DFT results

According to r2SCAN+U, Cu₃ZnFe₈O₁₆ (space group P1) has a bulk modulus of 183 GPa.